Calculated properties

We ran DFT (r2SCAN) on KPd3Tl2 in #191 and found that its volume is 22.1 Å³/atom.

We ran Boltzmann equation in r2SCAN+U on manganese orthostannate (Mn2SnO4) in #95 (remark: without scattering by spins) and found that its lattice thermal conductivity anisotropy κ_max/κ_min at room temperature (r2SCAN+U, BTE) is 1.08, its lowest directional κ_L at room temperature (r2SCAN+U, phonon BTE) is 10.06 W/m·K and its κ_l,avg (300 K, phonon BTE, r2SCAN+U) is 10.33 W/m·K.

We ran DFT (r2SCAN) on the (10-12) Hf2Pd3Zn surface in #164 and found that its work function is 4.04 eV.

We ran DFT (r2SCAN) on Hf3Pd4 in #148 and found that its magnetic moment is 0.00 μB per atom.

We ran DD-r2SCANH with spin-orbit coupling on ordered W0.75Mo0.25Se2 in #187 and found that its computed band-gap energy is 1.34 eV.

We ran r2SCAN+rVV10 on a (11-1)-oriented surface of niobium tetrachloride (NbCl4) in #12 and found that its γ_surf is 0.30 J m⁻².

We ran HSE06+D3 on Bi4Te3S3 in R3m and found that its volume is 28.3 Å³/atom.

When Ni5Al6 in Immm is calculated with DFT (r2SCAN), the formation enthalpy is -0.64 eV/atom.

We ran DFT (r2SCAN) on the (110) surface of Fe13Co3 in Pm-3m and found that its γ_surf is 2.60 J m⁻².

When alpha-chromic phosphate is calculated with r2SCAN+U, the shear modulus of elasticity is 78 GPa and the modulus of elasticity is 192 GPa.

When ilmenite-type ZnGeO3 in R-3 is calculated with hybrid DFT (HSE06) (remark: or more), the HSE06 minimum direct CB1–CB2 splitting near the CBM is 3 eV.

We ran DFT (r2SCAN) on Pb2Ti3O8 in #36 and found that its volume is 14.3 Å³/atom.

When ScRu4Sn3 in #229 is calculated with DFT (r2SCAN), the calculated density is 10.31 g/cm^3, the energy relative to the most stable decomposition products is -20 meV atom⁻¹, the atomisation energy per atom is 5.26 eV/atom and the DOS(E_F) is 0.22 per eV per atom.

When the (110) HfTeO5 surface in #15 is calculated with DFT (r2SCAN) (remark: may be polar), the γ_surf is 1.40 J m⁻².

When Mg3TeSe2 in #36 (temperature: 300) is calculated with Boltzmann equation in r2SCAN+rVV10, the isotropic average of the lattice thermal conductivity tensor at room temperature (Boltzmann transport, r2SCAN meta-GGA) is 8.89 W/m·K, the minimum over directions of the lattice thermal conductivity κ_l at room temperature from r2SCAN Boltzmann transport is 7.88 W/m·K, the r2SCAN Boltzmann-transport lattice thermal conductivity anisotropy (highest/lowest direction) at room temperature is 1.31, the mean ratio of phonon line width to phonon frequency at room temperature (DFT-BTE, r2SCAN) is 0.82 % and the wave-like tunneling fraction of the lattice thermal conductivity at room temperature from the Boltzmann transport equation with r2SCAN is 1.13 %.

We ran an optimally tuned hybrid (PBE-based) on AgMg2GaTe4 in I-42m and found that its tuned fraction of short-range exact exchange is 36.9 % and its second central moment of the Wannier function used in the tuning procedure is 3.02 Å².

We ran r2SCAN, harmonic on SrAu3Ga4 in #123 and found that its lowest zone-centre optical mode frequency calculated with r2SCAN (negative if imaginary) is 47 cm^-1, its maximum Γ-point phonon frequency ω_max (r²SCAN, no non-analytic term correction) is 178 cm^-1, its lowest cell-doubling phonon frequency (r2SCAN, negative if imaginary) is 10 cm^-1, its frequency of the most unstable phonon mode from r2SCAN (negative, or 0 if all modes are stable) is 0 cm^-1, its ω_max (r2SCAN) is 180 cm^-1 and its avg. phonon freq. (DFT, r2SCAN) is 109 cm^-1.

When WRe2B in Cmcm is calculated with DFT (r2SCAN), the spectral bandwidth of optical hyperbolicity is 0.00 eV, the chroma C* is 5, the perceptual lightness L* is 79.7, the CIELAB a* is 1, the CIELAB b* is 5 and the lowest principal plasma energy is 3.82 eV.

When Sc2RhIn in #225 is calculated with DFT (r2SCAN), the shear modulus of elasticity is 31 GPa and the modulus of elasticity is 85 GPa.

We ran DFT (r2SCAN) on Li2Au6Ga in #136 and found that its formation enthalpy is -0.36 eV/atom.

When Cu2BeSnTe4 in #82 is calculated with HSE06+D3, the formation enthalpy is -0.24 eV/atom.

We ran r2SCAN+DMFT at 600 K with a fixed double counting, paramagnetic, with an assumed rate for phonons on Co2GaGe in #225 (double counting: fixed, bands: r2scan, kelvin: 600) (remark: with mostly assumed scattering) and found that its DMFT resistivity at 600 K is 62 μΩ-cm.

When Ba3As2P in #189 is calculated with hybrid DFT (HSE06), the computed band-gap energy is 0.98 eV.

We ran r2SCAN+rVV10 on the (100) YMoN3 surface in #15 and found that its γ_surf is 1.86 J m⁻².